DFT results

We ran DFT (r2SCAN) on Ru2BeSi (Fm-3m) and found that its density is 8.61 g/cm³, its energy above competing phases is -22 meV/atom and its states at Fermi level is 0.61 per eV per atom.

When ZnBe2Te3 (P6_3mc) is calculated with DFT (r2SCAN), the density is 5.24 g/cm³.

When PbSe4 (P2_12_12_1) is calculated with r²SCAN+rVV10, the density is 6.14 g/cm³, the energy above competing phases is 28 meV/atom and the cohesive energy is 3.02 eV/atom.

In experiments on Fe2SiO4 (Pnma), the density is 4.3928 g/cm³ (fayalite (olivine type), 298 K, X-ray density, X-ray diffraction). We ran r²SCAN+U on iron orthosilicate (Pnma) and found that its density is 4.37 g/cm³ and its energy above competing phases is -21 meV/atom.